(010) TiLi2O3 surface (C2/c, monoclinic), 8.6 Å film / PBEsol / ionization potential (IP): 6.46 eV
ScInSe3 (Cmc21) / HSE06+D3 / average volume per atom: 25.8 A^3/atom
(010) SnPb4STe4 surface (Cm, monoclinic), 4.6 Å film / r2SCAN / theoretical bandgap energy: 1.38 eV
TlCs4Cl5 (I4, tetragonal) / PBEsol / theoretical minimum direct band gap: 4.195 eV